DFT results

Sr4Fe4O11 [Pnnm] | r²SCAN+U shifted to the HSE06 gap | refractive index at long wavelengths 3.33 | electronic permittivity 11.1 | refractive index at 589 nm 2.01 | birefringence at long wavelengths 0.735 | birefringence at 589 nm 1.114 | onset of direct absorption at 1 per μm 0.77 eV
ZnCr2O(PO4)2 [Pnma] | r²SCAN+U | formation energy -2.3 eV per atom
C3BiH9 [P-1] | r²SCAN+rVV10 | shear modulus 3.5 GPa | Young's modulus 9.3 GPa | Poisson ratio 0.31 | density 3.13 g/cm³ | hydrostatic bulk modulus 8.2 GPa | universal anisotropy index 3.6
Zn2GaAl [P4/mmm] | r²SCAN | formation energy 0.1 eV per atom
BaAg3Si2 [C2/m] | r²SCAN | permittivity at 633 nm (ε1) -2.6 | permittivity at 633 nm (ε2) 11
Cs2KP [P63/mmc] | r²SCAN+rVV10 shifted to the HSE06 gap | refractive index at 589 nm (across c) 2.46 | refractive index at 589 nm (along c) 3.24
BaSr4U3O14 [Cmce] | r²SCAN shifted to the HSE06 gap + spin-orbit coupling | refractive index at 589 nm (along a) 1.98 | refractive index at 589 nm (along b) 1.99 | refractive index at 589 nm (along c) 1.99
HfTeS4 [P2/m] | r²SCAN+rVV10 | nearest neighbours (Hf–S) 2.55 Å | nearest neighbours (Te–S) 2.64 Å
ZrTi3Sb2 [Pmc21] | r²SCAN | states at the Fermi level 0.49 per eV per atom
SrBi5O9 [P1] | r²SCAN+rVV10 | net magnetic moment 0.0 μB per atom
Ca5SnBr12 [C2/m] | r²SCAN+rVV10 | energy above hull 7 meV/atom | cohesive energy 3.84 eV/atom | density 3.63 g/cm³ | formation energy with spin-orbit coupling -2.042 eV/atom
Hf3Co2Pd2As4 [Pm] | r²SCAN | plasma frequency 1.50 eV | rms Fermi velocity 1.81 ×10⁵ m/s | resistivity times mean free path 44.9 ×10⁻¹⁶ Ω m² | lowest plasma frequency 1.18 eV | highest plasma frequency 1.77 eV | resistivity times mean free path along best axis 36.8 ×10⁻¹⁶ Ω m²